Calculated properties

RbSnS3 [P-1] / r2SCAN+rVV10 / bulk modulus: 21 GPa
Sc5Al [P21/m] / DFT (r2SCAN) / bulk modulus: 63 GPa
Al2Se2S [Imm2] / DFT (r2SCAN) / bulk modulus: 32 GPa
ordered Sc0.125Al0.875N [Cm] / DFT (r2SCAN) / bulk modulus: 199 GPa
LiFeAlH6 [P63] / DFT (r2SCAN) / bulk modulus: 49 GPa
Nb3Tc2 [P4/mmm] / r2SCAN+rVV10 / bulk modulus: 238 GPa
Sc2Ni3Si4 [Cmce] / DFT (r2SCAN) / bulk modulus: 158 GPa
HfTi2C3 [P-3m1] / DFT (r2SCAN) / bulk modulus: 253 GPa
HoMn2Al2C [P4/mmm] / DFT (r2SCAN) / bulk modulus: 138 GPa
PbLu2S4 [Pnma] / DFT (r2SCAN) / bulk modulus: 65 GPa
Fe8Co2Ge [C2/m] / DFT (r2SCAN) / bulk modulus: 178 GPa
CaHgZn2Te4 [I-42m] / r2SCAN+rVV10 / bulk modulus: 41 GPa
Sc4H7 [P-43m] / DFT (r2SCAN) / bulk modulus: 95 GPa
LaZn2PN4 [I-42m] / r2SCAN+rVV10 / bulk modulus: 171 GPa
Mg3Se2S [P-3m1] / r2SCAN+rVV10 / bulk modulus: 72 GPa
Zr9S2 [I41/amd] / DFT (r2SCAN) / bulk modulus: 111 GPa
Ba3NiO4 [R-3] / r2SCAN+U / bulk modulus: 77 GPa
ThSe2Br2 [P-1] / r2SCAN+rVV10 / bulk modulus: 18 GPa
GdZnGaGe2 [P3m1] / DFT-PBEsol / bulk modulus: 73 GPa
Fe14ZnGe [Cmmm] / DFT (r2SCAN) / bulk modulus: 163 GPa
half-Heusler MnCoSb / DFT (r2SCAN) / bulk modulus: 103 GPa
silicon monoselenide [Cmc21] / r2SCAN+rVV10 / bulk modulus: 30 GPa
MgB4 [Pnma] / DFT (r2SCAN) / bulk modulus: 165 GPa
Sc4SiS3 [I4/mmm] / DFT (r2SCAN) / bulk modulus: 97 GPa